Simulation summary

Within r2SCAN, the (0 1 1) Zr3Sr5F22 surface [P21212, #18] (terminated by 2 F over F and F, from the bulk band edges) is found to have a conduction band minimum below the vacuum level of 2.6 eV.

The (10-11) surface of Nb2GaC [R3m] (ending in Nb over C) was studied in r2SCAN, where its work function φ equals 3.4 eV.